Computed values

| Formula | Space group | Method | Mean distance from Ca to its 12 nearest neighbours [Å] |
|---|---|---|---|
| BaCaSr₂Zr₄O₁₂ | Imm2, No. 44 | GGA-PBEsol | 2.934 |